PET-MAD-S 1.6 (machine-learned potential) predicts that a NbP2(100) slab (space group C2/m) (11.6 Å film) has a surface energy σ of 2.20 J m⁻².